DFT results

formula & space group & measured & method & incompressibility [GPa] \\
\hline
Al$_{2}$MnB$_{6}$ & R-3m, rhombohedral & - & MACE-MPA-0 (machine-learned potential) & 249 \\
HfNi6Al & P4/mmm & - & MACE-MPA-0 (machine-learned potential) & 174 \\
ZrHfSi$_{4}$ & F222, orthorhombic & - & PET-OMAD-S (machine-learned potential) & 125 \\
NbTa$_{5}$N$_{6}$ & P-6, hexagonal & - & PET-OMAD-S (machine-learned potential) & 290 \\
tetragonal perovskite Ti$_{2}$LiLaO$_{6}$ & - & - & MACE-MPA-0 (machine-learned potential) & 190 \\
CuNi3Al4 & P4/mmm & - & SevenNet-0 (machine-learned potential) & 141 \\
W & Im-3m & bulk modulus 299 GPa (single crystal, from elastic constants) & r²SCAN & 320 \\
NbMo5N6 & P-3m1 & - & PET-OMat-S (machine-learned potential) & 335 \\
WTa$_{2}$Si$_{6}$ & C222, orthorhombic & - & MACE-MPA-0 (machine-learned potential) & 277 \\
GaInAg$_{2}$Te$_{4}$ & Aem2, orthorhombic & - & PET-OMat-S (machine-learned potential) & 36 \\
beta′-ZnAg & - & - & WC & 114 \\
Si & C2/m & Si (cubic): bulk modulus 97.8 GPa (single crystal, 293 K, from single-crystal elastic constants) & PET-OMAD-S (machine-learned potential) & 81 \\
Zn$_{2}$BTaAs$_{4}$ & I-4, tetragonal & - & PET-MAD-S 1.6 (machine-learned potential) & 78 \\
PbSi$_{4}$Ge$_{5}$ & I-4m2, tetragonal & - & GFN1-xTB (tight binding) & 69 \\
PdAs2 & Pa-3 & - & PET-OMAD-S (machine-learned potential) & 119 \\
NiCuAg$_{4}$Sb$_{2}$ & Pmm2, orthorhombic & - & MACE-MPA-0 (machine-learned potential) & 85 \\